Relaxed structures from a DFT study of these cases:
- an O vacancy with added 2 H near the interface of amorphous HfO2 on amorphous Al2O3
- an O vacancy near the interface of amorphous HfO2 on amorphous Al2O3

They can include metastable forms and reference structures, such as a clean host or a free molecule. Learned potentials proposed many of the starting structures, and made any amorphous part.

A periodic cell (Al52H2Hf40O157, charge +4), relaxed in r2SCAN:
251
Lattice="11 0 0 0 11 0 0 0 23.3476" pbc="T T T"
Al 3.292 7.165 0.042
O 0.73 4.513 0.141
Hf 0.035 6.551 0.238
Hf 1.179 9.488 0.318
Hf 4.662 2.268 0.45
O 9.648 3.092 0.501
O 3.745 5.449 0.538
O 2.42 0.145 0.585
O 7.087 7.25 0.649
Hf 8.16 1.838 0.795
Hf 8.044 8.942 1.036
Hf 4.47 9.99 1.049
O 10.033 8.231 1.117
O 1.747 7.61 1.206
O 4.385 7.826 1.375
O 8.573 10.977 1.479
O 7.463 4.964 1.583
O 0.933 1.898 1.67
Hf 5.362 5.793 1.811
O 6.3 9.816 1.785
O 4.401 1.097 2.041
O 5.047 3.725 1.956
O 10.166 5.619 2.007
Hf 0.022 3.728 2.097
O 0.845 9.897 2.329
O 7.074 1.766 2.643
Hf 2.297 0.687 2.749
O 3.429 9.878 2.837
O 1.677 4.354 2.9
Hf 2.86 7.932 3.107
Hf 10.62 8.398 3.103
O 8.425 9.019 3.138
Hf 8.447 5.257 3.304
O 3.899 6.242 3.336
Hf 7.374 10.873 3.318
O 9.527 3.465 3.525
O 6.575 6.425 3.503
Hf 5.268 2.567 3.636
O 1.108 7.228 3.674
O 3.414 1.839 4.112
O 9.405 6.976 4.148
O 7.068 3.965 4.348
O 8.93 0.529 4.484
O 1.23 0.803 4.454
Hf 2.603 4.971 4.455
O 4.514 4.175 4.566
Hf 7.452 7.922 4.696
O 6.295 9.707 4.655
Hf 8.365 2.491 5.017
O 10.734 9.155 4.97
O 6.424 1.544 5.182
O 3.158 8.152 5.26
Hf 10.707 0.092 5.463
O 1.787 3.459 5.524
Hf 5.791 5.507 5.508
O 7.801 6.029 5.709
O 5.738 7.523 5.85
O 1.366 6.005 5.869
O 4.136 0.215 6.041
Hf 2.578 1.602 6.04
Hf 10.484 7.193 6.021
Hf 4.681 9.285 5.959
O 10.095 5.106 6.145
O 10.256 2.043 6.162
O 8.539 8.629 6.196
O 3.901 5.522 6.62
O 4.256 2.749 6.845
O 1.419 0.006 6.856
O 8.13 3.167 6.895
Hf 0.684 4.211 7.027
Hf 2.653 7.065 7.116
Hf 5.617 1.227 7.162
O 0.885 8.202 7.246
O 9.904 10.608 7.409
O 6.33 5.015 7.463
Hf 8.437 5.111 7.467
O 7.693 0.805 7.586
Hf 7.943 9.819 7.609
O 5.867 10.048 7.627
O 1.607 2.477 7.831
O 9.56 6.969 7.832
O 3.67 8.705 7.831
Hf 9.415 1.816 8.033
Hf 4.694 4.169 8.238
Hf 0.664 9.923 8.311
O 10.104 3.83 8.406
O 1.526 5.625 8.368
O 3.889 0.765 8.647
O 5.882 2.53 8.787
O 0.005 0.814 9.349
O 3.984 6.048 9.287
O 8.532 9.27 9.402
Hf 4.32 9.896 9.368
O 8.408 5.503 9.546
Hf 2.202 1.639 9.575
O 3.225 3.553 9.59
Hf 9.481 7.31 9.834
O 2.122 10.392 9.777
O 0.271 8.481 9.947
O 8.872 2.206 9.987
O 5.858 8.451 10.046
Hf 2.21 5.147 10.162
O 5.883 10.978 10.389
O 0.843 3.73 10.506
Hf 9.599 4.069 10.49
Hf 5.57 2.018 10.727
Hf 4.723 7.023 10.842
O 5.555 4.076 10.876
O 3.483 8.645 10.936
O 10.601 6.005 10.962
Hf 7.312 9.659 11.048
Hf 10.184 0.936 11.233
O 3.71 1.579 11.185
Hf 1.485 9.121 11.416
O 8.415 7.844 11.464
O 1.29 1.454 11.588
O 8.3 0.296 11.776
O 3.064 6.11 11.863
O 10.195 2.74 12.121
O 8.326 4.446 12.075
Al 6.601 4.631 12.103
O 10.941 10.192 12.101
Al 0.9 3.2 12.22
O 6.177 6.411 12.169
O 6.487 2.109 12.617
Al 2.792 1.27 12.679
Al 10.705 6.25 12.715
O 0.976 7.557 12.874
Al 7.559 7.335 12.965
O 6.89 9.091 12.952
O 0.715 4.833 13.081
O 2.167 10.489 13.144
Al 8.138 1.339 13.319
O 2.241 2.906 13.378
H 5.088 5.87 13.514
Al 2.526 6.732 13.493
O 4.268 0.665 13.59
O 9.094 6.343 13.567
O 9.824 0.708 13.764
Al 0.378 10.769 13.84
O 6.626 4.516 13.906
O 3.53 8.19 13.907
Al 8.426 4.534 14.014
Al 5.65 1.571 14.122
H 0.425 8.529 14.194
Al 3.62 10.057 14.239
O 8.643 2.796 14.303
O 4.558 5.833 14.339
O 7.017 0.478 14.496
Al 6.859 9.707 14.61
Al 1.551 4.117 14.681
O 6.782 7.356 14.727
O 0.281 9.238 14.871
O 0.847 1.138 14.978
Al 10.205 2.108 14.965
O 2.099 5.859 15.02
Al 4.906 7.624 14.983
Al 5.488 4.503 15.225
O 5.186 9.485 15.193
O 10.838 3.825 15.307
O 5.245 2.722 15.447
O 8.281 9.236 15.596
O 8.428 5.216 15.8
O 3.127 10.852 15.757
Al 8.211 7.297 15.898
O 2.412 3.212 15.985
Al 2.219 1.37 16.056
O 9.984 7.099 16.192
O 9.569 1.242 16.374
Al 10.254 5.189 16.437
Al 0.086 8.431 16.513
Al 9.05 10.517 16.534
O 4.282 7.253 16.584
Al 2.348 6.278 16.802
O 5.855 4.93 16.903
Al 4.264 10.338 17.073
Al 5.514 2.335 17.249
O 1.649 7.921 17.158
O 0.762 5.508 17.298
O 7.223 2.898 17.407
Al 7.648 4.716 17.373
O 10.402 9.815 17.429
O 5.348 0.654 17.541
O 7.34 7.165 17.459
O 7.931 0.085 17.744
O 2.562 1.559 17.747
Al 8.514 1.765 17.652
Al 2.564 3.401 17.791
Al 5.575 7.572 17.771
O 9.58 4.418 17.939
O 3.213 5.171 17.905
O 5.437 9.283 17.942
O 2.885 10.092 18.207
O 4.427 3.163 18.434
Al 4.914 4.963 18.506
Al 2.088 8.658 18.712
Al 6.65 10.357 18.699
O 1.165 3.54 18.916
Al 0.191 5.045 19.003
O 7.602 5.167 19.103
O 9.153 2.123 19.202
O 5.297 6.592 19.17
Al 10.673 10.424 19.166
Al 2.665 0.529 19.28
Al 7.948 7.039 19.28
O 0.832 0.671 19.503
O 9.665 6.986 19.487
O 7.508 8.927 19.452
O 0.6 9.005 19.589
Al 8.809 3.91 19.652
O 1.091 6.296 19.935
O 3.025 7.948 19.977
O 6.654 0.487 20.146
Al 0.963 2.33 20.195
O 2.718 2.013 20.303
O 5.329 4.454 20.305
O 9.428 10.789 20.338
Al 3.943 3.228 20.444
Al 10.961 7.589 20.444
O 10.293 4.285 20.54
O 3.758 10.661 20.54
Al 8.242 1.308 20.556
Al 2.652 6.332 20.801
O 7.833 3.087 20.915
Al 5.704 6.123 21.011
O 7.232 7.034 21.008
O 2.939 4.552 21.134
Al 7.214 8.781 21.18
Al 3.961 8.905 21.174
Al 5.246 0.327 21.304
O 5.029 2.269 21.48
O 5.634 9.408 21.558
Al 6.361 3.511 21.685
O 4.297 6.986 21.735
O 0.448 2.422 21.904
Al 9.566 10.627 22.087
O 0.087 8.119 22.155
O 8.504 1.012 22.31
Al 10.367 3.885 22.339
O 6.368 5.127 22.442
O 8.387 9.325 22.403
O 1.913 6.362 22.45
O 9.432 5.563 22.714
O 3.103 8.978 22.809
O 0.107 10.966 22.843
Al 2.484 4.563 22.917
O 5.124 0.377 23.076
O 2.795 2.791 23.247
Al 1.321 1.536 23.273
O 6.599 2.717 23.324
Al 7.772 5.744 23.334

A periodic cell (Al52H2Hf40O157, charge +4), relaxed in r2SCAN:
251
Lattice="11 0 0 0 11 0 0 0 23.3476" pbc="T T T"
Al 3.297 7.166 0.043
O 0.732 4.513 0.136
Hf 0.042 6.552 0.224
Hf 1.185 9.487 0.32
Hf 4.666 2.263 0.439
O 9.652 3.096 0.501
O 3.744 5.449 0.545
O 2.425 0.144 0.587
O 7.101 7.268 0.627
Hf 8.166 1.841 0.795
Hf 8.067 8.945 1.049
O 10.055 8.235 1.12
Hf 4.484 9.989 1.051
O 1.755 7.612 1.212
O 4.395 7.82 1.379
O 8.58 10.98 1.484
O 7.473 4.979 1.571
O 0.937 1.895 1.671
Hf 5.374 5.78 1.795
O 6.311 9.811 1.799
O 5.058 3.717 1.948
O 4.41 1.094 2.034
O 10.184 5.629 2.009
Hf 0.039 3.732 2.09
O 0.859 9.892 2.337
Hf 2.295 0.673 2.746
O 7.09 1.764 2.655
O 3.444 9.874 2.838
O 1.689 4.349 2.905
Hf 2.894 7.925 3.108
Hf 10.659 8.362 3.103
O 8.447 9.019 3.147
Hf 8.465 5.26 3.293
Hf 7.388 10.868 3.325
O 3.939 6.238 3.356
O 9.539 3.467 3.518
O 6.596 6.433 3.493
Hf 5.268 2.55 3.625
O 1.153 7.198 3.679
O 3.423 1.806 4.112
O 9.428 6.97 4.153
O 7.08 3.968 4.337
O 8.939 0.523 4.499
O 1.228 0.793 4.456
Hf 2.608 4.982 4.462
O 4.518 4.153 4.55
Hf 7.475 7.923 4.7
O 6.318 9.712 4.685
Hf 8.376 2.493 5.008
O 10.767 9.135 4.969
O 6.429 1.55 5.187
O 3.176 8.149 5.275
Hf 10.715 0.071 5.47
O 1.802 3.455 5.523
Hf 5.801 5.508 5.454
O 7.811 6.028 5.697
O 1.364 5.999 5.888
O 5.759 7.522 5.856
Hf 2.577 1.587 6.03
Hf 10.493 7.185 6.036
Hf 4.692 9.27 5.981
O 4.147 0.203 6.066
O 10.091 5.097 6.143
O 10.277 2.04 6.164
O 8.568 8.622 6.199
O 3.894 5.513 6.555
O 4.252 2.728 6.812
O 8.142 3.16 6.89
O 1.432 10.99 6.861
Hf 0.675 4.192 7.02
Hf 2.666 7.044 7.143
Hf 5.63 1.232 7.158
O 0.903 8.186 7.266
O 6.324 5.01 7.42
O 9.919 10.597 7.427
Hf 8.434 5.108 7.461
O 7.702 0.805 7.586
Hf 7.954 9.818 7.602
O 5.867 10.053 7.668
O 1.607 2.463 7.834
O 9.569 6.957 7.841
O 3.678 8.692 7.865
Hf 9.428 1.812 8.03
Hf 4.667 4.177 8.154
Hf 0.696 9.907 8.326
O 10.097 3.829 8.412
O 1.527 5.591 8.368
O 3.905 0.782 8.68
O 5.888 2.571 8.772
O 3.968 6.04 9.187
O 0.042 0.779 9.371
O 8.476 9.243 9.395
Hf 4.346 9.925 9.373
O 8.386 5.507 9.546
Hf 2.177 1.643 9.596
O 3.272 3.527 9.563
O 2.179 10.3 9.805
Hf 9.466 7.295 9.851
O 8.9 2.179 9.982
O 0.241 8.477 9.955
O 5.803 8.434 10.095
Hf 2.224 5.106 10.153
O 5.852 0.021 10.428
O 0.907 3.647 10.485
Hf 9.575 4.064 10.505
Hf 5.491 2.095 10.696
Hf 4.866 6.803 10.798
O 5.492 4.217 10.882
O 10.614 5.965 10.951
Hf 7.288 9.671 11.066
Hf 10.168 0.932 11.25
O 3.661 1.607 11.205
O 3.562 8.66 11.178
O 8.497 7.924 11.506
Hf 1.387 9.085 11.478
O 1.261 1.397 11.615
O 8.27 0.315 11.776
O 3.142 6.097 11.784
O 10.2 2.749 12.104
O 8.297 4.399 12.059
O 6.343 6.427 12.075
H 3.839 8.686 12.132
O 10.892 10.151 12.14
Al 0.914 3.162 12.22
Al 6.572 4.63 12.166
O 6.431 2.2 12.572
Al 2.77 1.238 12.702
Al 10.787 6.227 12.715
O 1.071 7.513 12.844
O 0.771 4.79 13.04
Al 7.616 7.345 12.974
O 6.869 9.102 12.957
O 2.145 10.483 13.171
Al 8.114 1.382 13.298
O 2.223 2.852 13.407
O 9.156 6.306 13.537
Al 2.795 6.595 13.547
O 4.267 0.656 13.58
O 9.823 0.743 13.725
O 3.619 8.251 13.797
O 6.636 4.588 13.937
Al 0.361 10.773 13.869
Al 8.425 4.56 14.025
Al 5.61 1.638 14.096
H 0.475 8.511 14.213
O 8.626 2.816 14.288
O 4.41 5.905 14.322
Al 3.627 10.079 14.278
O 6.981 0.534 14.446
Al 6.839 9.764 14.603
Al 1.524 4.114 14.684
O 6.821 7.348 14.712
Al 4.947 7.571 14.935
O 0.283 9.226 14.87
O 0.8 1.127 15.025
Al 10.177 2.123 14.965
O 1.996 5.875 15.028
Al 5.365 4.643 15.129
O 5.191 9.506 15.224
O 10.807 3.842 15.291
O 5.173 2.824 15.363
O 8.265 9.274 15.578
O 8.432 5.244 15.807
O 3.088 10.852 15.766
Al 8.198 7.327 15.918
O 2.369 3.217 15.997
Al 2.192 1.372 16.078
O 9.963 7.129 16.211
O 9.501 1.251 16.351
Al 10.231 5.202 16.445
Al 0.079 8.445 16.519
Al 9.034 10.526 16.541
O 4.299 7.348 16.574
Al 2.294 6.282 16.792
O 5.818 4.962 16.856
Al 4.297 10.351 17.047
Al 5.458 2.412 17.149
O 1.639 7.934 17.159
Al 7.598 4.711 17.327
O 0.728 5.522 17.315
O 5.298 0.737 17.377
O 7.182 2.915 17.353
O 10.398 9.84 17.424
O 7.327 7.22 17.472
Al 8.442 1.764 17.632
O 7.908 0.071 17.754
O 2.525 1.577 17.764
Al 2.542 3.422 17.794
Al 5.563 7.626 17.775
O 9.573 4.404 17.939
O 3.191 5.207 17.888
O 5.462 9.342 18.009
O 2.912 10.102 18.206
O 4.401 3.199 18.412
Al 4.897 5 18.468
Al 2.099 8.674 18.703
Al 6.731 10.297 18.778
O 1.163 3.563 18.938
Al 0.161 5.058 19.015
O 7.582 5.167 19.061
O 9.101 2.123 19.174
O 5.289 6.616 19.165
Al 10.678 10.439 19.165
Al 2.675 0.536 19.276
Al 7.955 7.015 19.276
O 0.841 0.673 19.523
O 9.676 6.938 19.488
O 7.578 8.898 19.507
Al 8.794 3.911 19.621
O 0.592 9.004 19.57
O 1.089 6.29 19.95
O 3.013 7.957 19.984
O 6.659 0.486 20.151
Al 0.983 2.337 20.2
O 2.734 2.018 20.305
O 5.34 4.46 20.288
O 9.432 10.808 20.336
Al 3.958 3.238 20.418
Al 10.965 7.589 20.433
O 10.269 4.276 20.538
Al 8.242 1.323 20.558
O 3.758 10.663 20.553
Al 2.651 6.335 20.799
O 7.836 3.103 20.918
Al 5.69 6.117 21.002
O 7.242 6.993 21.019
O 2.955 4.556 21.135
Al 7.228 8.737 21.225
Al 3.964 8.907 21.172
Al 5.248 0.327 21.3
O 5.033 2.274 21.475
O 5.647 9.396 21.545
Al 6.36 3.517 21.683
O 4.297 6.989 21.736
O 0.454 2.426 21.905
O 0.092 8.121 22.148
Al 9.573 10.635 22.082
O 8.508 1.017 22.312
Al 10.362 3.884 22.33
O 8.406 9.324 22.414
O 6.34 5.125 22.459
O 1.92 6.363 22.454
O 9.435 5.568 22.713
O 3.113 8.979 22.816
O 0.112 10.968 22.847
Al 2.49 4.562 22.912
O 5.136 0.371 23.072
O 2.797 2.791 23.25
Al 1.324 1.536 23.271
O 6.605 2.714 23.323
Al 7.768 5.755 23.31

A periodic cell (Al52H2Hf40O157, charge +4), relaxed in r2SCAN:
251
Lattice="11 0 0 0 11 0 0 0 23.3476" pbc="T T T"
Al 3.325 7.152 0.059
O 0.767 4.499 0.151
Hf 0.078 6.534 0.253
Hf 1.217 9.475 0.32
Hf 4.698 2.23 0.419
O 9.685 3.083 0.51
O 2.458 0.133 0.58
O 3.765 5.439 0.564
O 7.125 7.254 0.615
Hf 8.188 1.842 0.806
Hf 8.092 8.926 1.068
Hf 4.514 9.973 1.051
O 1.771 7.608 1.241
O 10.068 8.208 1.153
O 4.423 7.797 1.398
O 8.597 10.97 1.477
O 7.511 4.975 1.572
O 0.978 1.892 1.677
Hf 5.422 5.762 1.771
O 6.334 9.786 1.823
O 5.083 3.698 1.932
O 4.441 1.072 2.026
O 10.214 5.612 2.024
Hf 0.071 3.719 2.101
O 0.874 9.914 2.334
Hf 2.311 0.648 2.747
O 7.123 1.755 2.666
O 3.46 9.854 2.828
O 1.709 4.361 2.926
Hf 2.953 7.904 3.146
Hf 10.706 8.382 3.115
O 8.491 9.037 3.165
Hf 8.505 5.274 3.305
Hf 7.409 10.859 3.331
O 4.019 6.217 3.415
O 9.56 3.466 3.527
O 6.632 6.466 3.453
Hf 5.279 2.523 3.6
O 1.19 7.209 3.732
O 3.452 1.745 4.123
O 9.486 6.99 4.157
O 7.075 3.961 4.291
O 8.958 0.533 4.513
O 1.238 0.785 4.461
O 4.515 4.094 4.548
Hf 2.633 4.971 4.495
Hf 7.524 7.936 4.708
O 6.343 9.723 4.706
Hf 8.375 2.496 4.986
O 10.799 9.145 5.001
O 6.431 1.548 5.178
Hf 5.8 5.524 5.329
O 3.227 8.157 5.264
Hf 10.728 0.085 5.49
O 1.819 3.436 5.533
O 7.842 5.997 5.586
O 1.407 5.976 5.949
O 5.812 7.521 5.862
Hf 2.591 1.571 6.031
Hf 10.604 7.17 6.017
Hf 4.717 9.244 6.006
O 4.149 0.186 6.142
O 10.125 5.094 6.109
O 10.323 2.062 6.192
O 8.571 8.625 6.226
O 3.926 5.513 6.487
O 4.268 2.719 6.819
O 8.162 3.175 6.857
O 1.432 10.996 6.886
Hf 0.662 4.137 7.028
Hf 5.654 1.236 7.141
O 6.359 5.03 7.294
Hf 2.719 6.965 7.258
O 0.98 8.16 7.298
Hf 8.451 5.136 7.379
O 7.715 0.814 7.527
O 9.923 10.605 7.452
Hf 7.952 9.832 7.61
O 5.883 10.061 7.725
O 9.623 6.954 7.814
O 1.647 2.454 7.863
O 3.713 8.676 7.875
Hf 9.416 1.828 8.033
Hf 4.762 4.21 8.081
Hf 0.679 9.872 8.326
O 10.065 3.842 8.44
O 1.552 5.467 8.403
O 5.978 2.62 8.73
O 4.015 0.835 8.833
O 3.902 6.107 9.056
O 0.005 0.807 9.416
O 8.233 5.582 9.44
O 8.433 9.288 9.433
Hf 4.328 9.889 9.4
Hf 2.068 1.592 9.643
O 3.514 3.367 9.563
Hf 9.378 7.321 9.814
O 2.14 10.323 9.763
O 0.162 8.478 9.949
O 8.81 2.156 9.959
Hf 2.438 4.955 10.098
O 5.8 8.441 10.155
O 5.764 0.034 10.544
Hf 5.171 2.025 10.491
O 1.172 3.504 10.482
Hf 9.268 4.105 10.48
O 5.417 4.671 10.641
Hf 4.917 6.72 10.781
O 10.384 5.912 10.935
O 3.47 8.63 11.131
Hf 7.245 9.698 11.123
Hf 10.08 0.971 11.273
O 3.421 1.487 11.262
O 8.415 7.917 11.529
Hf 1.29 9.082 11.515
O 8.156 0.425 11.848
O 1.077 1.355 11.793
O 3.081 5.99 11.84
O 10.138 2.904 11.993
O 8.04 4.35 12.007
H 3.826 8.708 12.043
O 10.761 10.135 12.141
Al 0.852 3.139 12.176
Al 6.306 4.508 12.193
O 6.208 6.446 12.227
O 5.82 2.616 12.404
H 1.509 5.287 12.506
Al 10.6 6.371 12.641
O 0.99 7.497 12.737
Al 2.6 1.233 12.816
O 0.702 4.899 12.903
Al 7.521 7.357 13.02
O 6.838 9.15 13.016
O 2.047 10.398 13.217
Al 8.185 1.365 13.4
O 2.188 3.009 13.357
O 9.048 6.268 13.504
Al 2.89 6.631 13.61
O 4.099 0.722 13.685
O 9.86 0.856 13.667
O 3.616 8.268 13.83
Al 0.28 10.734 13.91
Al 5.426 1.817 13.991
O 6.557 4.586 13.977
Al 8.312 4.594 14.026
O 6.82 0.695 14.293
O 8.626 2.861 14.253
Al 3.551 10.075 14.316
O 4.41 5.956 14.405
Al 6.774 9.918 14.625
Al 1.592 4.068 14.767
O 6.802 7.331 14.764
O 0.897 1.238 14.884
Al 10.239 2.194 14.935
O 1.995 5.842 14.991
Al 4.975 7.629 14.987
O 10.848 3.902 15.206
Al 5.35 4.696 15.205
O 5.157 9.559 15.239
O 10.777 9.69 15.224
O 5.1 2.9 15.372
O 8.156 9.348 15.578
O 8.442 5.197 15.797
O 2.985 10.744 15.831
O 2.397 3.168 16.036
Al 8.17 7.47 15.951
Al 2.183 1.313 16.111
O 9.935 7.163 16.183
O 9.612 1.271 16.302
Al 10.21 5.243 16.416
Al 9.314 10.468 16.398
Al 0.056 8.502 16.519
O 4.332 7.411 16.623
Al 2.269 6.283 16.794
O 5.854 4.968 16.903
Al 5.474 2.415 17.115
O 1.63 7.949 17.139
Al 4.314 10.322 17.06
O 5.268 0.75 17.235
O 7.215 2.873 17.301
Al 7.64 4.668 17.322
O 0.715 5.534 17.292
O 7.354 7.24 17.51
O 8.01 0.012 17.627
Al 8.479 1.697 17.574
O 10.347 9.733 17.646
O 2.507 1.542 17.795
Al 2.574 3.387 17.824
O 3.21 5.198 17.847
Al 5.597 7.649 17.83
O 9.599 4.388 17.912
O 5.541 9.374 18.04
O 2.961 10.074 18.259
O 4.419 3.187 18.415
Al 4.912 4.997 18.478
Al 2.114 8.654 18.715
Al 6.91 10.246 18.74
O 1.183 3.574 18.936
Al 0.161 5.073 19.009
O 9.1 2.091 19.135
O 7.624 5.142 19.055
O 5.307 6.604 19.192
Al 2.685 0.51 19.315
Al 8.028 6.977 19.283
Al 10.702 10.399 19.26
O 9.756 6.853 19.494
O 7.699 8.861 19.532
O 0.857 0.658 19.577
Al 8.827 3.869 19.599
O 0.668 8.993 19.683
O 1.145 6.265 19.953
O 3.064 7.929 19.977
O 6.712 0.451 20.102
Al 1 2.344 20.203
O 2.756 2.021 20.308
O 5.378 4.442 20.291
Al 3.997 3.218 20.424
O 9.45 10.814 20.395
Al 8.271 1.309 20.549
O 10.297 4.233 20.532
Al 0.017 7.552 20.466
O 3.775 10.656 20.595
Al 2.699 6.32 20.811
O 7.873 3.085 20.914
Al 5.724 6.103 21.009
O 7.29 6.963 21.023
O 3.004 4.544 21.148
Al 7.278 8.708 21.233
Al 3.996 8.892 21.171
Al 5.306 0.288 21.277
O 5.081 2.242 21.462
O 5.691 9.369 21.516
Al 6.398 3.501 21.68
O 4.334 6.975 21.755
O 0.486 2.417 21.918
Al 9.572 10.648 22.137
O 0.114 8.09 22.184
O 8.494 1.019 22.326
Al 10.391 3.87 22.335
O 8.431 9.31 22.441
O 6.367 5.109 22.469
O 1.953 6.351 22.466
O 9.475 5.551 22.717
O 3.148 8.959 22.828
Al 2.523 4.548 22.92
O 0.126 10.959 22.879
O 5.19 0.337 23.064
O 2.833 2.777 23.247
Al 1.355 1.527 23.275
O 6.629 2.712 23.327
Al 7.806 5.743 23.305
